Simulation summary

Formula	System	Functional	Remark	Shortest adsorbate–surface Sn–Cu distance [Å]	Shortest adsorbate–surface O–Cu distance [Å]	Largest change in Sn-O bond length on adsorption [Å]	Largest change in C-O bond length on adsorption [Å]	Largest change in C-H bond length on adsorption [Å]
Sn(OtBu)4 adsorbed on bare Cu(111)	adsorbed without dissociation, 0.67/nm²	r2SCAN+rVV10	partly dissociated, with a bond stretched by over 18%; at best metastable, as a reacted form is lower in r2SCAN+rVV10	2.52	1.99	0.377	-0.023	0.015